Simulation summary

[r²SCAN+rVV10 with HSE06 band edges] HfSeS/PtSSe bilayer: electron barrier from the lower sheet into the upper = -0.796 eV
[r²SCAN+rVV10 with HSE06 band edges] MoTe2/WSe2 bilayer: electron barrier from the lower sheet into the upper = -0.228 eV
[r²SCAN+rVV10 with HSE06 band edges] HfNBr/MoTe2 bilayer: electron barrier from the lower sheet into the upper = -0.363 eV
[r²SCAN+rVV10 with HSE06 band edges] WTeSe/WTe2 bilayer: electron barrier from the lower sheet into the upper = -0.274 eV
[r²SCAN+rVV10 with HSE06 band edges] WSe2/In2Se3-oct bilayer (remark: unreliable, as it has next to no gap): electron barrier from the lower sheet into the upper = 1.647 eV
[r²SCAN+rVV10 with HSE06 band edges] W0.25Mo0.75Te2/HfSe2 bilayer: electron barrier from the lower sheet into the upper = 0.992 eV
[r²SCAN+rVV10 with HSE06 band edges] WTeSe/PtSSe bilayer: electron barrier from the lower sheet into the upper = -0.008 eV
[r²SCAN+rVV10 with HSE06 band edges] PdS2 on MoSe2: electron barrier from the lower sheet into the upper = -0.178 eV
[r²SCAN+rVV10 with HSE06 band edges] HfNCl/MoS2 bilayer: electron barrier from the lower sheet into the upper = 0.074 eV
[r²SCAN+rVV10 with HSE06 band edges] MoSSe/WSSe bilayer: electron barrier from the lower sheet into the upper = -0.319 eV
[r²SCAN+rVV10 with HSE06 band edges] ZrSeS on WTe2 (remark: unreliable, as it has next to no gap): electron barrier from the lower sheet into the upper = -1.122 eV
[r²SCAN+rVV10 with HSE06 band edges] MoSTe/MoSe2 bilayer: electron barrier from the lower sheet into the upper = 0.483 eV
[r²SCAN+rVV10 with HSE06 band edges] MoSeTe/WSe2 bilayer: electron barrier from the lower sheet into the upper = 0.083 eV
[r²SCAN+rVV10 with HSE06 band edges] SnSb2Te4/In2Se3-oct bilayer (remark: unreliable, as it has next to no gap): electron barrier from the lower sheet into the upper = 0.776 eV
[r²SCAN+rVV10 with HSE06 band edges] PtSSe on PbFI: electron barrier from the lower sheet into the upper = 0.313 eV
[r²SCAN+rVV10 with HSE06 band edges] InSe/WSe2 bilayer: electron barrier from the lower sheet into the upper = -0.522 eV
[r²SCAN+rVV10 with HSE06 band edges] Sb2Te3/WSi2N4 bilayer: electron barrier from the lower sheet into the upper = -1.456 eV
[r²SCAN+rVV10 with HSE06 band edges] PtTeSe/Sb2Te3 bilayer: electron barrier from the lower sheet into the upper = 0.095 eV
[r²SCAN+rVV10 with HSE06 band edges] PtSeTe on MoSe2: electron barrier from the lower sheet into the upper = 0.071 eV
[r²SCAN+rVV10 with HSE06 band edges] PtTeS/WSeTe bilayer (remark: unreliable, as it has next to no gap): electron barrier from the lower sheet into the upper = -1.580 eV
[r²SCAN+rVV10 with HSE06 band edges] GaSe on WTeS: electron barrier from the lower sheet into the upper = 1.021 eV
[r²SCAN+rVV10 with HSE06 band edges] Cu2WS4/WTe2 bilayer: electron barrier from the lower sheet into the upper = -0.206 eV
[r²SCAN+rVV10 with HSE06 band edges] ZrSSe/PtTe2 bilayer (remark: unreliable, as it has next to no gap): electron barrier from the lower sheet into the upper = -0.673 eV
[r²SCAN+rVV10 with HSE06 band edges] HfSSe/WTe2 bilayer (remark: unreliable, as it has next to no gap): electron barrier from the lower sheet into the upper = -1.100 eV